DFT results

crystal  system  observed  method  remark  result
cinnabar-type HgSe  ε_biax = -1% in the (0001) plane  unstrained HgSe (F-43m): band gap 0.0 eV (zero-gap material)  PBE0@PBE  -  calculated band gap 1.59 eV
bcc Co  -  Co (P63/mmc): shear modulus 76.5 GPa; Co (hcp, P63/mmc): Young's modulus 207 GPa  DFT (r2SCAN)  doubtful: the cell is unstable against strain in DFT  shear modulus (Hill average) 107.0 GPa; Young's modulus (Hill average) 274.8 GPa; elastic constant C11 288.2 GPa; elastic constant C12 174.6 GPa; elastic constant C44 163.2 GPa